DFT results

r²SCAN gives Heusler SnTiRu2 (Fm-3m) a thermal pressure coefficient at 300 K (r2SCAN) of 4.71 MPa/K and an absolute value of the r²SCAN mean coefficient of linear thermal expansion (CLTE) at 300 K of 7.1 ppm/K.

r²SCAN gives RuSbAs (Pmn21) a thermal pressure coefficient at 300 K (r2SCAN) of 2.88 MPa/K and an absolute value of the r²SCAN mean coefficient of linear thermal expansion (CLTE) at 300 K of 7.0 ppm/K.